Simulation summary

At the r2SCAN meta-GGA level, a SnY2Te(10-14) slab in #166 shows a work function of 3.88 eV.
According to r2SCAN meta-GGA, a Ta4C2N(10-17) slab in #166 has a work function of 3.67 eV.
According to r2SCAN+rVV10, a GeSiTe3(0001) slab in #162 has a work function of 5.10 eV.
At the r2SCAN meta-GGA level, a HgTi2N(0001) slab in #194 shows a work function of 4.05 eV.
According to r2SCAN meta-GGA, the (001) surface of TcZnSn4 in I4/mcm has a work function of 4.14 eV.
According to r2SCAN meta-GGA, a Ga3Mg5K(010) slab in #63 has a work function of 3.08 eV.
According to r2SCAN meta-GGA, the (010) surface of SrRh2Al10 in Cmcm has a work function of 4.30 eV.
According to r2SCAN meta-GGA, the (201) surface of CaPdGa in Pnma has a work function of 3.22 eV.